Computed values

Formula, Space group, Functional, Result
Mg2Ta2O7, P-1, DFT (r2SCAN), shear modulus G 54.0 GPa; tensile modulus 141 GPa; Poisson's ratio σ 0.30; ρ 6.27 g/cm^3; bulk modulus B 118 GPa; universal elastic anisotropy (AU) 1.0
geikielite (MgTiO3), -, DFT (r2SCAN), valence-band separation Ev1 − Ev2 0.00 eV